We ran mBJ on Ni2O4Si [Fd-3m, no. 227] (FM spin arrangement) and found that its net spin moment is 0.57 μB/atom.

We ran RPBE on B4CoFe3 [Pm, no. 6] (uniaxial [010] strain of +1.5%) and found that its net spin moment is 0.44 μB/atom.